Calculated properties

Compound; Symmetry; Case; Theory; Result
Mn-Nb-Zn compound MnNbZn6; P4/mmm, No. 123; -; GGA-PBEsol; magnetic moment per atom 0.24 μ_B/atom
Pd-Zn compound Pd4Zn5; I4/mmm, No. 139; -; GGA-PBEsol; mean atomic volume 14.0 A^3/atom
lanthanum tin nitride (La3SnN2); I4/mmm, No. 139; at 2 GPa; BEEF-vdW; mean atomic volume 24.3 A^3/atom
Y-Ni-Zn compound Y2NiZn; P4/mmm, No. 123; -; GGA-PBEsol; heat of formation -0.36 eV per atom